At the DFT-r2SCAN level, gallium-site germanium in rhombohedral InGaPSb (R3m, #160) (1 of 7 replaced) shows a N(E) within ~0.4 eV of EF of 0.158 states/eV per atom.